Calculated properties

When Ni2Mn3Ti(PO4)6 (P1) is calculated with r²SCAN+U, the effective density of valence states at 300 K is 8.8e+20 per cm³, the distance to the next valence band of its spin is 0.65 eV and the distance to the valence top of the other spin is 0.02 eV. When PaZrMoO6 (P-31c) is calculated with r²SCAN+U, the nearest neighbours (Zr–O) is 2.11 Å, the nearest neighbours (Pa–O) is 2.18 Å and the nearest neighbours (Mo–O) is 2.19 Å. When KNaBeH4 (P63) is calculated with DFT (r2SCAN), the field gradient Vzz (K) is -1.69 ×10²¹ V/m², the field gradient's asymmetry (K) is 0.00, the quadrupole coupling size (K) is 2.47 MHz, the highest NQR line (K) is 1.23 MHz, the field gradient Vzz (Na) is 0.99 ×10²¹ V/m² and the field gradient's asymmetry (Na) is 0.00. We ran DFT (r2SCAN) on Mg6In2Al (P-62m) and found that its elastic constant (C11) is 83.9 GPa, its elastic constant (C12) is 34.7 GPa, its elastic constant (C13) is 33.5 GPa, its elastic constant (C33) is 64.1 GPa and its elastic constant (C44) is 18.4 GPa. When TbHP4O12 (P2_1/c) is calculated with DFT (r2SCAN), the hole mass (at 5° from the normal to the ab plane) is 34 m_e. We ran DFT (r2SCAN) on HfNbMo4 (F-43m) and found that its states at Fermi level with spin-orbit coupling is 0.57 per eV per atom. When Mg3Cu2Zn7 (R-3m) is calculated with DFT (r2SCAN), the formation energy is -0.1 eV/atom. When NbAgAu4 (P4/mmm) is calculated with DFT (r2SCAN), the bulk modulus is 150 GPa.